Calculated properties

When an O atom (bonded to 2 In and 1 Ga; 3.37 Å from the defect) at an O vacancy holding one H (charge -1; as H on metal; the missing O was bonded to 2 In and 1 Zn; nearest metals In at 1.4 Å, In at 2.4 Å, Zn at 2.6 Å, Ga at 3.1 Å and In at 3.7 Å) in amorphous InGaZnO4 with a low mass density of 4.75 g cm⁻³ is calculated with LAK on r²SCAN geometries (remark: such values missed their lab check; a learned potential made the glass; metals trap two of the electrons, and in HSE06 such forms are almost never as stable as charge +1), the ¹⁷O quadrupolar coupling constant C_Q is 4.47 MHz.